DFT results

At the r²SCAN+U+rVV10 level, NiAsO3 (space group P-31m) shows a mass per unit volume of 4.86 g/cc and a decomposition energy (negative if stable) of 100 meV per atom.

At the r²SCAN level, HoU2Ni9 (space group #166) (remark: 4f moments left out) shows a maximum on-site magnetic moment of 1.70 Bohr magnetons, a μ0M of 0.00 T, an absolute spin polarisation at the Fermi level of 0.00 % and an E(lowest non-FM order) − E(FM) of -8 meV per magnetic atom.

According to HSE, KPt2Se3 (space group #164) has a theoretical E_gap of 1.64 eV.

At the r²SCAN level, the (0001) surface of ScFe6Sn6 (space group P6/mmm) shows a work function Φ of 4.74 eV.